Compound & System & Method & Remark & Result \\
\hline
the gas-phase addition MoO2(acac)2 + HCl → MoO(acac)2(OH)Cl & acac: acetylacetonate & transition-state theory with Eckart tunneling on ωB97M-V//ωB97X-D3(BJ) & not checked against measurements; part of the path wasn't followed, so the barrier may be higher; may be far slower at low pressure & log₁₀[k∞(100 °C)/(cm³ molec⁻¹ s⁻¹)] -24.9; log₁₀[k∞(200 °C)/(cm³ molec⁻¹ s⁻¹)] -22.6; log₁₀[k∞(300 °C)/(cm³ molec⁻¹ s⁻¹)] -21.1; log₁₀[k∞(400 °C)/(cm³ molec⁻¹ s⁻¹)] -20.1 \\
gas-phase oxygen atom transfer reaction MoO₃ + CO → MoO₂ + CO₂ & - & transition-state theory with Eckart tunneling on ωB97M-V//ωB97X-D3(BJ) & this method missed its lab check on rates; in ωB97M-V at 300 °C it's limited by the products' separation, so only an upper bound; part of the path wasn't followed, so the barrier may be higher; needs a change of spin, so may be far slower; overstated, as the saddle lies below the reactants; the pair may be trapped as a complex & log10(k∞/cm³ molecule⁻¹ s⁻¹) at 100 °C on the singlet surface -12.2; log10(k∞/cm³ molecule⁻¹ s⁻¹) at 200 °C on the singlet surface -11.5; log10(k∞/cm³ molecule⁻¹ s⁻¹) at 300 °C on the singlet surface -11.0; log10(k∞/cm³ molecule⁻¹ s⁻¹) at 400 °C on the singlet surface -10.8 \\
gas-phase oxidative addition Mo(CH2CHCH2)Cp(CO) + NH3 → MoH(CH2CHCH2)(NH2)Cp(CO) & - & transition-state theory with Eckart tunneling on PBE0-D3(BJ)//ωB97X-D3(BJ) & the same calculation in ωB97M-V missed its lab check on rates; may be far slower at low pressure & log₁₀[k∞(100 °C)/(cm³ molec⁻¹ s⁻¹)] -17.4; log₁₀[k∞(200 °C)/(cm³ molec⁻¹ s⁻¹)] -16.7; log₁₀[k∞(300 °C)/(cm³ molec⁻¹ s⁻¹)] -16.2; log₁₀[k∞(400 °C)/(cm³ molec⁻¹ s⁻¹)] -15.8 \\
vapor-phase conversion of AlH(CH₃)₂ and NH₂ into AlH(CH₂)(CH₃) and NH₃ by an abstraction mechanism & - & transition-state theory with Eckart tunneling on PW6B95-D3(BJ)//ωB97X-D3(BJ) & overstated, as the saddle lies below the reactants & log₁₀[k∞(100 °C)/(cm³ molec⁻¹ s⁻¹)] -9.6; log₁₀[k∞(200 °C)/(cm³ molec⁻¹ s⁻¹)] -10.2; log₁₀[k∞(300 °C)/(cm³ molec⁻¹ s⁻¹)] -10.6; log₁₀[k∞(400 °C)/(cm³ molec⁻¹ s⁻¹)] -10.9 \\
gas-phase abstraction Ir(MeCp)(cod) + CH3 → Ir(cyclo[CH2CH2CHCHCH2CHCHCH])(MeCp) + CH4 & cod: 1,5-cyclooctadiene & transition-state theory with Eckart tunneling on PBE0-D3(BJ)//ωB97X-D3(BJ) & not checked against measurements & log₁₀[k∞(100 °C)/(cm³ molec⁻¹ s⁻¹)] -15.6; log₁₀[k∞(200 °C)/(cm³ molec⁻¹ s⁻¹)] -15.2; log₁₀[k∞(300 °C)/(cm³ molec⁻¹ s⁻¹)] -14.8; log₁₀[k∞(400 °C)/(cm³ molec⁻¹ s⁻¹)] -14.6 \\
the gas-phase reaction MoCl5 + SiH(NH2)3 → MoHCl4 + SiCl(NH2)3 & second reactant: a molecular model of a hydride on nitride; surface modeled: silicon nitride & transition-state theory with Eckart tunneling on PBE0-D3(BJ)//ωB97X-D3(BJ) & not checked against measurements; overstated, as the saddle lies below the reactants & log₁₀[k∞(100 °C)/(cm³ molec⁻¹ s⁻¹)] -14.4; log₁₀[k∞(200 °C)/(cm³ molec⁻¹ s⁻¹)] -14.8; log₁₀[k∞(300 °C)/(cm³ molec⁻¹ s⁻¹)] -15.0; log₁₀[k∞(400 °C)/(cm³ molec⁻¹ s⁻¹)] -15.1 \\
the gas-phase reaction Ru(C2H5)Cp(CO) + Si(OH)(CH3)(OSiH3)2 → RuH(OSi(CH3)(OSiH3)2)(C2H5)Cp(CO) & second reactant: a molecular model of a silanol beside a methyl; surface modeled: a low-k organosilicate & transition-state theory with Eckart tunneling on ωB97M-V//ωB97X-D3(BJ) & not checked against measurements & log₁₀[k∞(100 °C)/(cm³ molec⁻¹ s⁻¹)] -27.9; log₁₀[k∞(200 °C)/(cm³ molec⁻¹ s⁻¹)] -25.7; log₁₀[k∞(300 °C)/(cm³ molec⁻¹ s⁻¹)] -24.2; log₁₀[k∞(400 °C)/(cm³ molec⁻¹ s⁻¹)] -23.1 \\
gas-phase oxidative addition RhCp + NH3 → RhH(NH2)Cp & - & transition-state theory with Eckart tunneling on r²SCAN-D4//ωB97X-D3(BJ) & the same calculation in ωB97M-V missed its lab check on rates; needs a change of spin, so may be far slower; may be far slower at low pressure & log10 k_HPL (triplet pathway, T = 100 °C, k in cm³/molecule/s) -9.3; log10 k_HPL (triplet pathway, T = 200 °C, k in cm³/molecule/s) -9.5; log10 k_HPL (triplet pathway, T = 300 °C, k in cm³/molecule/s) -9.9; log10 k_HPL (triplet pathway, T = 400 °C, k in cm³/molecule/s) -10.1 \\
gas-phase conversion of NbI₅ to Nb(NH₂NH)I₄ via protonolysis by N₂H₄ with release of HI & - & transition-state theory with Eckart tunneling on r²SCAN-D4//ωB97X-D3(BJ) & the same calculation in ωB97M-V missed its lab check on rates; overstated, as the saddle lies below the reactants & log₁₀[k∞(100 °C)/(cm³ molec⁻¹ s⁻¹)] -9.6; log₁₀[k∞(200 °C)/(cm³ molec⁻¹ s⁻¹)] -10.6; log₁₀[k∞(300 °C)/(cm³ molec⁻¹ s⁻¹)] -11.5; log₁₀[k∞(400 °C)/(cm³ molec⁻¹ s⁻¹)] -12.1 \\
gas-phase reaction Al(CH3CH(CH3)O)(CH3)2 + HOSiH2OSiH2OH → Al(OSiH2OSiH2OH)(CH3)2 + CH3CH(CH3)OH & path: proton relay through the neighboring OH; second reactant: a molecular model of a pair of neighbouring silanols; surface modeled: silica & transition-state theory with Eckart tunneling on r²SCAN-D4//ωB97X-D3(BJ) & not checked against measurements; in ωB97M-V at 300 °C it's limited by collisions, so only an upper bound; the direct proton transfer may be lower; overstated, as the saddle lies below the reactants & log₁₀[k∞(100 °C)/(cm³ molec⁻¹ s⁻¹)] -9.5; log₁₀[k∞(200 °C)/(cm³ molec⁻¹ s⁻¹)] -9.5; log₁₀[k∞(300 °C)/(cm³ molec⁻¹ s⁻¹)] -9.4; log₁₀[k∞(400 °C)/(cm³ molec⁻¹ s⁻¹)] -9.6 \\
gas-phase silylation MoO2(acac)2 + SiH4 → MoO2(SiH3)(acac) + Hacac & Hacac: acetylacetone (enol), acac: acetylacetonate & transition-state theory with Eckart tunneling on ωB97M-V//ωB97X-D3(BJ) (ωB97X-V for some structures) & not checked against measurements & log₁₀[k∞(100 °C)/(cm³ molec⁻¹ s⁻¹)] -41.5; log₁₀[k∞(200 °C)/(cm³ molec⁻¹ s⁻¹)] -35.6; log₁₀[k∞(300 °C)/(cm³ molec⁻¹ s⁻¹)] -31.7; log₁₀[k∞(400 °C)/(cm³ molec⁻¹ s⁻¹)] -28.9 \\
homogeneous gas-phase silylation step MoCl₅ + SiH₂Cl₂ → Mo(SiHCl₂)Cl₄ + HCl & - & transition-state theory with Eckart tunneling on ωB97M-V//ωB97X-D3(BJ) (ωB97X-V for some structures) & not checked against measurements & log₁₀[k∞(100 °C)/(cm³ molec⁻¹ s⁻¹)] -28.1; log₁₀[k∞(200 °C)/(cm³ molec⁻¹ s⁻¹)] -25.3; log₁₀[k∞(300 °C)/(cm³ molec⁻¹ s⁻¹)] -23.5; log₁₀[k∞(400 °C)/(cm³ molec⁻¹ s⁻¹)] -22.2 \\
gas-phase oxidative addition Ir(C2H4)Cp + NH3 → IrH(C2H4)(NH2)Cp & - & transition-state theory with Eckart tunneling on PW6B95-D3(BJ)//ωB97X-D3(BJ) & the same calculation in ωB97M-V missed its lab check on rates; overstated, as the saddle lies below the reactants; may be far slower at low pressure & log₁₀[k∞(100 °C)/(cm³ molec⁻¹ s⁻¹)] -14.4; log₁₀[k∞(200 °C)/(cm³ molec⁻¹ s⁻¹)] -14.2; log₁₀[k∞(300 °C)/(cm³ molec⁻¹ s⁻¹)] -14.1; log₁₀[k∞(400 °C)/(cm³ molec⁻¹ s⁻¹)] -13.9 \\
gas-phase reaction HfCp2Cl2 + cyclo[NHSiH2NHSiH2] → Hf(cyclo[NSiH2NHSiH2])CpCl2 + CpH & second reactant: a molecular model of a silazane ring of two Si; surface modeled: silicon nitride & transition-state theory with Eckart tunneling on r²SCAN-D4//ωB97X-D3(BJ) & not checked against measurements; a structure keeps a stray imaginary mode & log₁₀[k∞(100 °C)/(cm³ molec⁻¹ s⁻¹)] -29.8; log₁₀[k∞(200 °C)/(cm³ molec⁻¹ s⁻¹)] -26.8; log₁₀[k∞(300 °C)/(cm³ molec⁻¹ s⁻¹)] -24.9; log₁₀[k∞(400 °C)/(cm³ molec⁻¹ s⁻¹)] -23.4 \\
exchange reaction Rh(CH₂CHCH₂)₃(g) + SiCl₄(g) → Rh(CH₂CHCH₂)₂Cl(g) + SiCl₃CH₂CHCH₂(g) & - & transition-state theory with Eckart tunneling on PW6B95-D3(BJ)//ωB97X-D3(BJ) & not checked against measurements; part of the path wasn't followed, so the barrier may be higher & log₁₀[k∞(100 °C)/(cm³ molec⁻¹ s⁻¹)] -29.6; log₁₀[k∞(200 °C)/(cm³ molec⁻¹ s⁻¹)] -26.7; log₁₀[k∞(300 °C)/(cm³ molec⁻¹ s⁻¹)] -24.7; log₁₀[k∞(400 °C)/(cm³ molec⁻¹ s⁻¹)] -23.3 \\
gas-phase addition Mo((CH3)3CN)2(N(CH3)2)2 + H2O → Mo((CH3)3CNH)((CH3)3CN)(N(CH3)2)2(OH) & - & transition-state theory with Eckart tunneling on PBE0-D3(BJ)//ωB97X-D3(BJ) & not checked against measurements; may be far slower at low pressure & log₁₀[k∞(100 °C)/(cm³ molec⁻¹ s⁻¹)] -21.4; log₁₀[k∞(200 °C)/(cm³ molec⁻¹ s⁻¹)] -20.1; log₁₀[k∞(300 °C)/(cm³ molec⁻¹ s⁻¹)] -19.1; log₁₀[k∞(400 °C)/(cm³ molec⁻¹ s⁻¹)] -18.4 \\